With PBEsol on HSE06 geometries, we obtain for O on As's site with added H (charge 0; 4.4 Å into the In0.5Ga0.5As from the interface; nearest its centre are H at 0.5 Å, O at 0.5 Å and Ga at 2.1 Å) in a stack of Al2O3 on As-terminated In0.5Ga0.5As(001) (remark: atoms' shifts narrowly missed their lab check; one small model of the interface; the alloy is an ordered stand-in) an initial-state In 3d binding-energy shift caused by the defect (one atom 4.4 Å from the defect's centre) of 0.00 eV, an initial-state Ga 2p binding-energy shift caused by the defect (one atom 4.5 Å from the defect's centre) of -0.03 eV, an initial-state In 3d binding-energy shift caused by the defect (one atom 4.6 Å from the defect's centre) of 0.01 eV, an initial-state As 3d binding-energy shift caused by the defect (one atom 4.6 Å from the defect's centre) of -0.31 eV and an initial-state As 3d binding-energy shift caused by the defect (one atom 4.8 Å from the defect's centre) of -0.41 eV.